Calculated properties

| compound | space group | theory | remark | formation energy [eV per atom] | measured |
|---|---|---|---|---|---|
| WMo2NbSe8 | P3m1 | HSE06+D3(BJ) | - | -0.8 | - |
| Ba<sub>4</sub>Ge | No. 87 | r²SCAN+SOC | - | -0.3 | - |
| MgZrPd | P-62m | LDA | - | -0.5 | - |
| Pb<sub>2</sub>AlNbO<sub>6</sub> | No. 225 | GGA-PBEsol | - | -2.3 | - |
| Cs4Ag2PBi | Amm2 | MS0 | - | -0.4 | - |
| SnZnS<sub>2</sub> | No. 156 | PBEsol+D3 | - | -0.5 | - |
| PbAl<sub>2</sub>ZrO<sub>6</sub> | No. 155 | RPA@r²SCAN | - | -2.8 | - |
| α-IrSn<sub>4</sub> | - | optB88-vdW | doubtful: it includes the strain energy of another functional's geometry | -0.1 | - |
| YbMn2Pb2 | I4/mmm | r²SCAN | not the ground state; doubtful: it relaxed to a cell whose proportions differ from the given one's by over 8% | -0.2 | - |
| In<sub>2</sub>Al<sub>5</sub>P<sub>3</sub>As<sub>4</sub> | No. 160 | GGA-PBEsol | - | -0.4 | - |
| Hf2Co6B | Fm-3m | r²SCAN-L | doubtful: it includes the strain energy of another functional's geometry | -0.4 | - |
| HgGa<sub>4</sub>P<sub>4</sub>Te | No. 160 | HSE06 | - | -0.4 | - |
| NiRu<sub>7</sub> | No. 225 | HSE06 | doubtful: it includes the strain energy of another functional's geometry | 0.2 | - |
| K<sub>2</sub>CdZnF<sub>6</sub> | No. 225 | GGA-PBEsol | - | -2.5 | - |
| MoAu3 | Pmmn | OFR2 | doubtful: it includes the strain energy of another functional's geometry | 0.3 | - |
| Pb3GeSn2 | P3m1 | mBEEF | doubtful: it includes the strain energy of another functional's geometry | 0.1 | - |
| Ga2Al2NP3 | P3m1 | AM05 | doubtful: it includes the strain energy of another functional's geometry | -0.4 | - |
| Cu<sub>4</sub>AgGa | No. 65 | GAM | - | -0.1 | - |
| NaLaRuH<sub>6</sub> | No. 216 | WC | - | -0.5 | - |
| Ta<sub>4</sub>Ru<sub>3</sub>Co | No. 139 | GGA-PBEsol | - | -0.2 | - |
| Hf<sub>2</sub>RhHg<sub>3</sub> | No. 99 | GGA-PBEsol | - | -0.3 | - |
| Na4SrCSe | No. 187 | GGA-PBEsol | - | 0.1 | - |
| B<sub>6</sub>P | No. 166 | GGA-PBEsol | - | -0.3 | formation enthalpy = -129.7 kJ/mol (298 K, from white phosphorus; uncertainty up to 25 kcal/mol; assumed Debye temperature used, vapour equilibrium) |
| La2ScFeO6 | P-6m2 | HSE06 | - | -2.8 | - |